[r2SCAN+rVV10] ordered W0.5Mo0.5S2 in P-6m2, hexagonal, temperature: 300: lattice thermal conductivity in its best direction at 300 K by the Boltzmann equation in r2SCAN = 144.68 W/(m K), mean lattice thermal conductivity with one isotope of each element at 300 K by the Boltzmann equation in r2SCAN = 123.93 W/(m K), share of the heat-carrying phonons' scattering that is by four-phonon collisions at 300 K by the Boltzmann equation in r2SCAN = 3.1 %, free path beyond which half of the heat is carried at 300 K by the Boltzmann equation in r2SCAN = 275.7 nm, lattice thermal conductivity along a at 300 K by the Boltzmann equation in r2SCAN = 144.68 W/(m K), lattice thermal conductivity along b at 300 K by the Boltzmann equation in r2SCAN = 144.68 W/(m K)
[r2SCAN meta-GGA] CoPtP4 in P2_1/c, monoclinic, (001) surface, no spin: work function = 4.93 eV